Simulation summary

* orthorhombic Al2 Ni2 Ti1 W1 in Imm2: EAM (force field) bulk modulus 135 GPa
* Al4P2AsSb in R3m: DFT (PBE) formation energy -0.43 eV per atom
* monoclinic Ge3 Sn2 Te5 in C2/m, biaxially strained by +1% in the (001) plane: rev-vdW-DF2 volume 30.7 Å³ per atom
* tetragonal Hg2 S1 Se1 in P-4m2: DFT (PBEsol) shear modulus (Hill average) 14.47 GPa, Young's modulus (Hill average) 39.94 GPa, elastic constant C11 81.63 GPa, elastic constant C12 34.51 GPa, elastic constant C13 50.16 GPa, elastic constant C33 66.07 GPa
* orthorhombic Ag1 Au3 S8 in Amm2: rev-vdW-DF2 density 6.453 g/cm³, mean distance to the nearest neighbour 2.353 Å, lattice constant a 11.83 Å, lattice constant b 3.566 Å, lattice constant c 11.65 Å, mean distance from the S site to its first shell of neighbours 2.364 Å
* B20 CoSi, biaxially strained by +1.6% in the (111) plane: DFT (PBE) energy relative to the unstrained cell 7.188 meV/atom, mean in-plane stress, positive in tension 6.272 GPa
* tetragonal Ru3 W2 in I4/mmm: DFT (r2SCAN) calculated band gap 0.00 eV
* rhombohedral Bi in R-3m: PW91 (remark: doubtful) density of states within about 0.4 eV of the Fermi level 0.181 states/eV per atom